## antipolar o-HfO2 (001) film (Pbca, freestanding, 6 cation layers thick), indexed on a 10.0 × 5.2 × 5.0 Å cell, at +3% biaxial strain, bare
r2SCAN+rVV10 results
remark: not checked against measurements
spacing between cation layers 1 and 2 (counted from the surface, mean of both faces): 2.555 Å
spacing between cation layers 2 and 3 (counted from the surface, mean of both faces): 2.495 Å
spacing between cation layers 3 and 4 (counted from the surface, mean of both faces): 2.480 Å

## freestanding Hf0.5Zr0.5O2 membrane with (110) faces and 4 cation layers, derived from the tetragonal P42/nmc polymorph, indexed on a 3.6 × 3.6 × 5.2 Å cell, Hf and Zr in alternate planes, in-plane lattice relaxed, with areas as cut, bare, held to its symmetry
r2SCAN+rVV10 results
remark: not checked against measurements; keeps its phase only while its symmetry is held
spacing between cation layers 1 and 2 (counted from the surface, mean of both faces): 2.632 Å
spacing between cation layers 2 and 3 (counted from the surface, mean of both faces): 2.579 Å

## free-standing SnO2 in the rutile structure (P42/mnm, (101) slab, thickness = 6 cation layers), with 3 HF taken up on each face per 27 Å² cell
r2SCAN+rVV10 results
remark: not checked against measurements
spacing between cation layers 1 and 2 (counted from the surface, mean of both faces): 2.659 Å
spacing between cation layers 2 and 3 (counted from the surface, mean of both faces): 2.652 Å
spacing between cation layers 3 and 4 (counted from the surface, mean of both faces): 2.655 Å

## isolated slab with 5 metal-atom layers built from bulk P21/c ZrO2 in the (-111) orientation, with 4 HF taken up on each face per 44 Å² cell
r2SCAN+rVV10 results
remark: not checked against measurements
spacing between cation layers 1 and 2 (counted from the surface, mean of both faces): 3.188 Å
spacing between cation layers 2 and 3 (counted from the surface, mean of both faces): 3.177 Å

## unsupported 3-cation-layer slab model of the (111) surface of cubic fluorite CeO2 (Fm-3m), bare
r2SCAN+rVV10 results
remark: not checked against measurements
spacing between cation layers 1 and 2 (counted from the surface, mean of both faces): 3.113 Å

## substrate-free ultrathin film of anatase-type TiO2 (parent space group I41/amd, (100) orientation, 12 cation layers), bare
r2SCAN+rVV10 results
remark: not checked against measurements
spacing between cation layers 1 and 2 (counted from the face with the higher vacuum level): 1.625 Å
spacing between cation layers 2 and 3 (counted from the face with the higher vacuum level): 2.095 Å
spacing between cation layers 3 and 4 (counted from the face with the higher vacuum level): 1.763 Å
spacing between cation layers 4 and 5 (counted from the face with the higher vacuum level): 1.976 Å
spacing between cation layers 5 and 6 (counted from the face with the higher vacuum level): 1.825 Å
spacing between cation layers 6 and 7 (counted from the face with the higher vacuum level): 1.946 Å

## unsupported (001) thin film of β-phase (C2/m) Ga2O3 with a thickness of 6 cation layers, indexed on a 12.2 × 3.0 × 5.8 Å cell, 2×1 cell, with 4 HF taken up on each face per 37 Å² cell
r2SCAN+rVV10 results
remark: not checked against measurements
spacing between cation layers 1 and 2 (counted from the surface, mean of both faces): 2.712 Å
spacing between cation layers 2 and 3 (counted from the surface, mean of both faces): 2.932 Å
spacing between cation layers 3 and 4 (counted from the surface, mean of both faces): 2.713 Å